## SiSn in P-3m1, -1% uniaxial strain along [11-20]
CHGNet 0.3.0 (machine-learned potential) results
volume: 27.6 Å³ per atom

## Ni5Pd2Co5 in #12, -1% biaxial strain in the (010) plane
PBEsol results
volume: 11.0 Å³ per atom